r²SCAN run on cubic YbPd in Pm-3m, neutral V_{Yb}, 32-atom simulation cell finished: mean outward shift of the defect site's first shell of neighbours = 0.142 Å, largest shift of a host atom = 0.233 Å
r²SCAN run on rhombohedral Cd5Zn3Se2Te6 in R3m, neutral V_{Zn} (next to 3 Se and 1 Te), 48-atom simulation cell finished: mean outward shift of the defect site's first shell of neighbours = 0.084 Å, largest shift of a host atom = 0.462 Å
r²SCAN run on cubic HfTi3Ni4Si4 in P-43m, neutral Ni_{Si} (site 2 of 2), 24-atom simulation cell finished: mean outward shift of the defect site's first shell of neighbours = 0.063 Å, largest shift of a host atom = 0.068 Å
PBEsol run on hexagonal MnPdP in P-62m, neutral V_{Mn}, 27-atom simulation cell finished: mean outward shift of the defect site's first shell of neighbours = -0.046 Å, largest shift of a host atom = 0.170 Å
r²SCAN run on orthorhombic Sr4Cu3Ga in Pmm2, neutral V_{Sr} (next to 6 Cu, 1 Ga and 6 Sr), 32-atom simulation cell finished: mean outward shift of the defect site's first shell of neighbours = -0.034 Å, largest shift of a host atom = 0.386 Å
r²SCAN run on rhombohedral V2CGe in R3m, neutral v_{V} (site 1 of 2), 28-atom simulation cell finished: mean outward shift of the defect site's first shell of neighbours = 0.010 Å, largest shift of a host atom = 0.081 Å
r²SCAN run on trigonal TiNi2Si6 in P-3m1, neutral V_{Ni}, 36-atom simulation cell finished: mean outward shift of the defect site's first shell of neighbours = -0.079 Å, largest shift of a host atom = 0.273 Å
r²SCAN run on rhombohedral Nb2Mn3Ge in R-3m, neutral V_{Mn}, 24-atom simulation cell finished: mean outward shift of the defect site's first shell of neighbours = -0.079 Å, largest shift of a host atom = 0.115 Å
r²SCAN run on tetragonal Ca2La4As3N2 in I4/mmm, neutral As_{N}, 33-atom simulation cell finished: mean outward shift of the defect site's first shell of neighbours = 0.251 Å, largest shift of a host atom = 0.646 Å
r²SCAN run on TiSi3O8 in Pmmm, neutral O vacancy (site 4 of 4), 36-atom cell finished: mean outward shift of the defect site's first shell of neighbours = 0.244 Å, largest shift of a host atom = 0.279 Å
r²SCAN run on orthorhombic Mo4Pt3Ag in Cmm2, neutral V_{Ag}, 32-atom simulation cell finished: mean outward shift of the defect site's first shell of neighbours = -0.066 Å, largest shift of a host atom = 0.114 Å
r²SCAN run on monoclinic CaWO4 (calcium tungsten oxide) in C2/c, neutral V_{W}, 24-atom simulation cell finished: mean outward shift of the defect site's first shell of neighbours = 0.581 Å, largest shift of a host atom = 1.069 Å